First-principles data

Calculations on Ca2La3Ge3 (P63/mcm) with GGA-PBEsol yield a formation energy per atom of -0.72 eV/atom.